formula	case	method	remark	²⁷Al principal hyperfine constant A$_{ii}$ (smallest in magnitude) [MHz]	intermediate-magnitude principal component of A(²⁷Al) [MHz]	largest-magnitude principal value of the ²⁷Al hyperfine tensor [MHz]
2H-AlN	$\mathrm{Hf_{Al}}$-$\mathrm{Y_{Al}}$ complex, charge 0, spin 1/2, about C1 symmetry, nucleus: Al with 4 N at 1.87 to 1.89 Å, 3.18 Å from the atom with the most spin	DFT-HSE06	the isotropic part lacks core polarization	21.6	21.8	24.6